We ran PET-MAD-S 1.6 (machine-learned potential) on zinc-blende gallium bismuthide and found that its mean atomic volume is 32.1 A^3/atom. We ran PBEsol on the CaInMg(10-10) surface in P-62m (20.7 Å slab) (remark: doubtful) and found that its average DOS within approximately ±0.2 eV of the Fermi level is 0.599 states/eV per atom. When HfS2Se4Sn2 in C2/m is calculated with r²SCAN, the theoretical band-gap energy is 0.58 eV. We ran r²SCAN on N incorporated on the O sublattice (next to 1 Ir) in IrLa2O5 in I-4 (substitution level 1/20) and found that its average DOS within approximately ±0.4 eV of the Fermi level is 0.203 states/eV per atom, its spin polarization P close to the Fermi level is -1.74 %, its cell spin magnetic moment is 1 μ_B and its largest on-site spin moment is 1.162 μ_B. We ran PBEsol on the GaMg2Ru(10-10) surface in P63/mmc (3.7 Å slab) and found that its average DOS within approximately ±0.2 eV of the Fermi level is 0.411 states/eV per atom. We ran PBEsol+SOC on the CrEuO4(110) surface in I41/amd (5.2 Å slab) and found that its surface energy per unit area is 0.57 J/m^2. We ran PBEsol on a neutral Rh-on-Pt antisite (next to 4 Pt and 8 Rh) in Pt5Rh3 in C2 (32-site supercell, μ_Pt at the Pt-rich limit) and found that its defect formation enthalpy ΔHf is 0.02 eV. We ran HSE06+D3 on a 2D form of GaSbSe2Te in Pm (thickness of 2 layers) and found that its mean nearest-neighbour (NN) spacing is 2.607 Å, its z_max − z_min of the atomic positions is 17.58 Å and its average layer-to-layer distance is 10.26 Å. We ran HSE06 on Sn incorporated on the Ge sublattice in GeO4Si in I-4 (substitution level 1/5) (remark: doubtful: it includes the strain energy of another functional's geometry) and found that its substitutional energy is 1.09 eV. When a neutral missing Nb atom in a sheet of NbS6Sn2 (36-atom supercell, referenced to the pure elements) is calculated with PET-OMAD-S (machine-learned potential), the defect formation enthalpy ΔHf is 7.26 eV. When Au4ScSr2YZn4 in C2/m is calculated with HSE06, the formation energy is -0.61 eV/atom. When a film, in (001) orientation, of Al2CoY (~14 Å thick, outermost Al replaced by Si) is calculated with r²SCAN, the average DOS within approximately ±0.2 eV of the Fermi level is 0.622 states/eV per atom. When the PbTe2(001) surface in Pnnm (4.7 Å slab) is calculated with HSE06, the ionisation energy is 5.02 eV. When InIr2Ti in I4/mmm is calculated with HSE06, the elastic modulus C33 is 364.1 GPa, the elastic modulus C44 is 121.8 GPa and the νH is 0.296. When the β-HNSr(010) surface (9.7 Å slab) is calculated with PET-OMat-S (machine-learned potential), the surface energy per unit area is 0.74 J/m^2. We ran PBEsol on Al3Co3HfRu3Zr2 in Imm2 and found that its formation energy is -0.63 eV/atom. When the α-magnesium sesquicarbide(001) surface (9.3 Å slab) is calculated with LDA, the EA is 2.93 eV. When Ti6CoCu in I4/mmm is calculated with PET-OMat-S (machine-learned potential) (remark: without LO-TO splitting), the highest optical phonon frequency at Γ is 271 1/cm. We ran PBEsol on Sn substituting for Ga in Sr2CuGaO3S in P4/nmm (25% Sn) (remark: doubtful) and found that its cell spin magnetic moment is 0.250 μ_B and its largest on-site spin moment is 0.032 μ_B. When Ba3Sc2NbO9 in P-3m1 is calculated with r²SCAN, the average DOS within approximately ±0.4 eV of the Fermi level is 0.547 states/eV per atom. When the CdMgSTe(11-20) surface in R3m (4.3 Å slab) is calculated with r2SCAN+D3(BJ)-ATM, the surface energy per unit area is 0.37 J/m^2. We ran BLYP on the Pt2Rh5(100) surface in I4/mmm (6.7 Å slab) and found that its average DOS within approximately ±0.2 eV of the Fermi level is 1.800 states/eV per atom. We ran HSE06 on the gadolinium chromate(V) zircon(110) surface (10.1 Å slab) (remark: doubtful: it includes the strain energy of another functional's geometry) and found that its surface energy per unit area is 0.77 J/m^2. When a neutral missing vanadium atom in Te3V2 in R-3c (30-site supercell, μ_Te at the Te-rich limit) is calculated with MACE-MPA-0 (machine-learned potential), the defect formation enthalpy ΔHf is 0.01 eV. We ran r2SCAN+D3(BJ) on MoReSe4 in Cm and found that its formation energy is -0.46 eV/atom. We ran PBEsol on Mo incorporated on the Cr sublattice in AlCrHfRu in F-43m (substitution level 1/8) and found that its substitutional energy is 0.73 eV. We ran MACE-MPA-0 (machine-learned potential) on Au incorporated on the Rh sublattice in Ga5RhSc in P4/mmm (substitution level 1/4) and found that its substitutional energy is 1.69 eV. We ran r2SCAN+D3(BJ) on NSc2 in P63mc and found that its average DOS within approximately ±0.2 eV of the Fermi level is 0.693 states/eV per atom. We ran LDA on TiCr2 in Fd-3m and found that its average DOS within approximately ±0.4 eV of the Fermi level is 0.688 states/eV per atom. When O8TiV3 in C222 is calculated with PBEsol, the average DOS within approximately ±0.4 eV of the Fermi level is 0.553 states/eV per atom, the spin polarization P close to the Fermi level is 87.46 % and the largest on-site spin moment is 0.997 μ_B. When LuPd6Sc3Y2 in Immm is calculated with HSE06, the mean atomic volume is 19.6 A^3/atom. When a 2D form of Hf3Se8Ta in P2/m (thickness of 2 layers) is calculated with rev-vdW-DF2, the average DOS within approximately ±0.2 eV of the Fermi level is 0.293 states/eV per atom.